Simulation summary

silicon (100) surface in the 2×1 reconstruction with one hydrogen atom bonded to each dimer atom, surface Si atom (bonded to 3 Si, and to F of the adsorbate; 1.3 Å below the adsorbate-free surface's top heavy atom) beside reacted ClF3 (split into Cl (on Si) and 3 × F (on Si)), surface coverage 0.85 nm⁻²; r²SCAN ΔSCF on r²SCAN+rVV10 geometries (remark: other products may be lower); Si 2p3/2 XPS binding energy referred to the vacuum level of the surface before adsorption and calibrated to a single measured peak: 104.98 eV; Si 2p3/2 BE shift from the substrate signal: 1.13 eV; initial-state contribution to the Si 2p3/2 core-level shift relative to the substrate peak: 0.76 eV; relaxation contribution to the Si 2p3/2 chemical shift with respect to the substrate peak: 0.37 eV